Simulation summary

At the MACE-MPA-0 (machine-learned potential) level, Zr₃SrBa₂O₉ (space group P4/mmm) shows a bulk modulus of 152 GPa.
According to PET-OMAD-S (machine-learned potential), Ga₂Cu₂SSe₃ (space group C2) has a bulk modulus of 71 GPa.
According to r2SCAN, TaPbS2 (space group P63/mmc) has a bulk modulus of 78 GPa.
At the SevenNet-0 (machine-learned potential) level, HfZrCu6B (space group P4mm) shows a bulk modulus of 137 GPa.
According to PBEsol, Al₃Ga₅P₄As₄ (space group Cm) has a bulk modulus of 78 GPa.
According to MACE-MPA-0 (machine-learned potential), SnHf₂SiO₈ (space group I-4m2) has a bulk modulus of 198 GPa.
At the PBE level, CdSrBaAs₂ (space group P3m1) shows a bulk modulus of 32 GPa.
At the LDA level, TaRbO₃ (space group Amm2) (remark: doubtful: the cell is unstable against strain in DFT) shows a bulk modulus of 192 GPa.